DFT results

transition-state theory on optB88-vdW//r²SCAN+rVV10 run on clean W(110) surface, HfCl4 adsorbed on a full inhibitor layer of imidazole (bound by imidazole → C3H3N2* + ½ H2; 6.1 per nm²), less one molecule per cell,, surface cell area 1.48 nm² (remark: not checked against measurements; the inhibitors move aside, over an unknown barrier; with estimated vibrations) finished: molecular desorption activation energy from the local Arrhenius slope at 250 °C = 1.21 eV, log10 of the rate constant for non-dissociative desorption in s⁻¹ at 150 °C = 3.8, log10 of the rate constant for non-dissociative desorption in s⁻¹ at 250 °C = 6.6, log10 of the rate constant for non-dissociative desorption in s⁻¹ at 350 °C = 8.5
transition-state theory on optB88-vdW//r²SCAN+rVV10 run on amorphous WO3 with 4.1 OH per nm² (a model of tungsten's native oxide), carrying the product of MoF6 → MoF5* + F*, H2 adsorbed, lateral cell area 1.46 nm², under 10 Pa of gas (remark: not checked against measurements; one patch of a glass that a learned potential made; the precursor's own reaction is doubtful) finished: log10 θeq of the intact molecule at 250 °C, neglecting reactions = -7.7
transition-state theory on rev-vdW-DF2//r²SCAN+rVV10 run on a-SiO2 with an OH site density of 4.1 sites/nm², reaction Mo(MeCp)(CO)2(NO) → Mo(MeCp)(CO)(NO)* + CO (Mo(MeCp)(CO)2(NO) = dicarbonyl(methylcyclopentadienyl)(nitrosyl)molybdenum) at a full inhibitor layer of (dimethylamino)trimethylsilane (bound by SiMe3(NMe2) + H* → SiC3H9* + C2H7N; 2.8 per nm²), less one molecule per cell,, lateral cell area 1.45 nm², under 10 Pa of gas (remark: not checked against measurements; an unconfirmed saddle; one patch of a glass that a learned potential made; the slab has a lower form; with estimated vibrations) finished: decadic logarithm of the rate coefficient in s⁻¹ for reaction out of the adsorbed state at 250 °C = -5.7
r²SCAN+rVV10 run on clean Ru(0001) surface, reaction TiBr4 → TiBr3* + Br* at a full inhibitor layer of (dimethylamino)trimethylsilane (bound by SiMe3(NMe2) → SiC5H14N* + ½ H2; 1.9 per nm²), surface cell area 1.57 nm² (remark: the inhibitors move aside, over an unknown barrier) finished: qB(reacting Ti, TS) from Bader charge analysis = 1.59 e, qB(reacting Br, TS) from Bader charge analysis = -0.44 e
transition-state theory on r²SCAN+rVV10 run on H-terminated Si(110) (one H per top-layer Si atom), tetrakis(ethylmethylamido)hafnium adsorbed, lateral cell area 1.25 nm², under 10 Pa of gas (remark: not checked against measurements; crowded by its periodic images) finished: log10 θeq of the intact molecule at 250 °C, neglecting reactions = -8.9
HSE06-D3(BJ)//r²SCAN+rVV10 run on a-HfO2 with an OH site density of 6.7 sites/nm², reaction O-H* + HfCpCl3 → O-Hf(C5H5)Cl2* + HCl (HfCpCl3 = trichloro(cyclopentadienyl)hafnium) at a full inhibitor layer of acetic acid (bound by AcOH + OH* → C2H3O2* + H2O; 6.7 per nm²), less one molecule per cell,, surface cell area 1.19 nm² (remark: not checked against measurements; a surface atom is drawn up, over an unknown barrier; from a constrained structure, not a true saddle; one patch of a glass that a learned potential made) finished: transition-state level, with the zero of energy at the separated reactants = 1.17 eV, activation barrier from the adsorbed state = 2.45 eV, transition-state energy difference between the inhibited and uninhibited surfaces (inhibited − uninhibited, each at its best site) = 2.58 eV
optB88-vdW//r²SCAN+rVV10 run on amorphous TiO2 with 4.1 OH per nm², carrying the product of O-H* + MoCp2H2 → O-MoH(C5H5)2* + H2, H2 adsorbed, 1.46 nm² cell (remark: not checked against measurements; one patch of a glass that a learned potential made) finished: molecular adsorption energy (negative if bound) = -0.12 eV
RPBE//r²SCAN+rVV10 run on clean Cu(111) surface, reaction Mo(PhEt)2 → C16H19Mo* + H* (by C-H scission; Mo(PhEt)2 = bis(ethylbenzene)molybdenum), surface cell area 1.48 nm² (remark: r2SCAN+rVV10 missed its lab check on barriers; crowded by its periodic images; the adsorbed molecule is an ion; the path was followed in a higher electronic state; the saddle may be that of another motion) finished: activation barrier from the adsorbed state = 2.18 eV
ωB97M-V//r²SCAN+rVV10 run on β-Si3N4(0001) with 6.0 OH and 6.0 NH per nm², carrying the product of O-H* + MoCp2H2 → O-MoH(C5H5)2* + H2, H2 adsorbed, surface cell area 1.50 nm² (remark: not checked against measurements; the slab has a lower form) finished: molecular adsorption energy (negative if bound) = -0.09 eV
r²SCAN+rVV10 run on TiN(111), with a full layer of O in the places of the next N, and H on one O in three, carrying the product of O-H* + Mo(NMe2)4 → O-Mo(NMe2)3* + HNMe2, H2 adsorbed, surface cell area 0.93 nm² (remark: not checked against measurements; the precursor's own reaction is doubtful) finished: molecular adsorption energy (negative if bound) = -0.12 eV
transition-state theory on HSE06-D3(BJ)//r²SCAN+rVV10 run on F-terminated amorphous Al2O3 (7.2 F nm⁻²), bis(ethylcyclopentadienyl)ruthenium adsorbed on a full inhibitor layer of aniline (bound by aniline → aniline*; 0.9 per nm²), lateral cell area 1.11 nm², under 10 Pa of gas (remark: not checked against measurements; one patch of a glass that a learned potential made; the slab has a lower form; with estimated vibrations) finished: log10 θeq of the intact molecule at 250 °C, neglecting reactions = -5.6
optB88-vdW//r²SCAN+rVV10 run on OH-terminated wz-CoO(0001), 5.7 bridge-bonded OH per nm², a model for cobalt's native oxide, reaction C4H9S* + H2O → BuSH + OH* at a full inhibitor layer of butanethiol (bound by BuSH + OH* → C4H9S* + H2O; 5.7 per nm²), surface cell area 1.40 nm² (remark: r2SCAN+rVV10 missed its lab check on layers' densities and losses; this method nearly closes the oxide's gap) finished: transition-state level, with the zero of energy at the separated reactants = 0.35 eV, adsorbed-product state energy with respect to the isolated reactants = 0.10 eV, E(separated products) − E(separated reactants) = 1.51 eV, ΔE_rxn (separated reactants → separated products, surface annealed) = 1.09 eV, reaction energy for desorption of the gaseous product = 1.41 eV
transition-state theory on rev-vdW-DF2//r²SCAN+rVV10 run on clean Mo(110) surface, MoF6 adsorbed on a full inhibitor layer of aniline (bound by aniline → C6H6N* + ½ H2; 2.6 per nm²), lateral cell area 1.54 nm², under 10 Pa of gas (remark: not checked against measurements; each molecule is taken to wait as the bound ion; the adsorbed precursor is ionized, so this holds only at about one per cell; with estimated vibrations) finished: log10 θeq of the intact molecule at 400 °C, neglecting reactions = -0.1